amorphous SiO2 with 4.1 OH/nm², band of the Si-O stretch of OH bonded to Si (mixed with the motion of the slab's own bonds; one mode per cell) at the reacting site after the step O-H* + O-SiCl3* → (O)2SiCl2* + HCl (earlier: SiCl4 binds at O-H and loses Cl as HCl), cell covering 1.5 square nanometres
functional: r2SCAN+rVV10
remark: one small patch, and a learned potential made the glass; the product may have lower forms
bond length averaged over the stretching bonds: 1.600 Å
Cartesian interatomic force constant along the bond: 31.3 eV/Å²
relative weight of the specified vibration in the band: 66 %